Simulation summary

formula  symmetry  case  functional  electronic density of states near the Fermi level (within about 0.4 eV) [states/eV per atom]  electron spin polarization in an energy window around E<sub>F</sub> [%]  net magnetic moment of the simulation cell (spin only) [Bohr magnetons]  largest local magnetic moment (spin contribution) [Bohr magnetons]
MnRuFeAl  R3m  neutral Ru-on-Mn antisite defect, 32-atom cell  TASK  0.733  -36.20  16.17  3.722